{"formula": "PbSc2Se4", "sg": "P2/m, monoclinic", "xc": "HSE06", "computed band-gap energy [eV]": 1.85}
{"formula": "Cs3Rb5(SH)4I4", "sg": "R3m, rhombohedral", "xc": "r²SCAN+rVV10", "ΔEf [eV atom⁻¹]": -1.25}